| compound | space group | case | functional | remark | result |
|---|---|---|---|---|---|
| TiS2 | - | two-dimensional structure | hybrid DFT (HSE06) | - | CBM depth below vacuum 5.47 eV |
| AuCuPd | No. 13 | m/n superlattice, m = 2, n = 2 | DFT (PBE) | - | average DOS within approximately ±0.4 eV of the Fermi level 0.385 states/eV per atom |
| LaYNi2C4 | No. 25 | m/n superlattice, m = 2, n = 2 | DFT (PBEsol) | doubtful: it includes the strain energy of another functional's geometry | formation energy per atom -0.31 eV per atom |
| Ni2Pt2GeSi3 | No. 6 | m/n superlattice, m = 2, n = 2 | MACE-MPA-0 (machine-learned potential) | - | volume 14.1 A^3/atom |